Simulation summary

Within PET-OMat-S (machine-learned potential), Sc2TiMnSi2 in P-4m2 is found to have a formation energy per atom of -0.68 eV per atom.

Within DFT (r2SCAN), a neutral francium-site vacancy (V_Fr) in FrRbSb3 in Fmmm (relative to the pure elements, supercell of 30 atoms) is found to have a formation enthalpy of 1.95 eV.

Within r2SCAN+SOC, the (110) surface of LaYInGa in P4mm (5.2 Å film) is found to have a surface energy per unit area of 0.93 J/m^2.

a Sr2Cu6As5(101) slab in I4/mmm (film thickness 8.2 Å) was studied in TASK (remark: doubtful: the cells may differ in a second way, such as a distortion that only some of them made, so their differences needn't come from the stated change), where its electronic density of states near the Fermi level (within about 0.2 eV) equals 0.363 states/eV per atom.